Computed values

compound  symmetry  system  functional  volume [Å³/atom]
Rb2Ag2Ti2PN3  Fmm2  -  PW91  21.7
Mo$_{2}$ZrN$_{3}$  P-3m1, #164  -2% (0001) biaxial strain  GGA-PBE  10.5
CoPd  P4/mmm  -  GGA-PBEsol  12.7
MnFeCo3Ni3  P4mm  +2% uniaxial strain along [110]  PET-OMat-S (machine-learned potential)  11.2